According to r2SCAN+rVV10, Sr8AuP5 (space group I-4) has a number of electrons in occupied 5d states per Au atom of 9.9, a centroid of the occupied Au 5d PDOS (E_VBM = 0) of -4.16 eV, a number of electrons in occupied 3p states per P atom of 4.9 and a centroid of the occupied P 3p PDOS (E_VBM = 0) of -0.90 eV. According to r2SCAN+rVV10, rhombohedral K3CeSc3Se8 (space group No. 166) has an average net Bader charge per K atom of 0.80 e, an average net Bader charge per Ce atom of 1.83 e, an average net Bader charge per Sc atom of 1.82 e and an average net Bader charge per Se atom of -1.21 e. According to r2SCAN, tetragonal Ni14ZnSn (space group No. 123) has an average net Bader charge per Ni atom of -0.06 e, an average net Bader charge per Zn atom of 0.33 e and an average net Bader charge per Sn atom of 0.54 e. According to r2SCAN, orthorhombic Ba2CuAg (space group No. 26) has a NN Cu–Ag separation of 2.75 Å, a NN Ba–Cu separation of 3.35 Å and a NN Ba–Ag separation of 3.36 Å.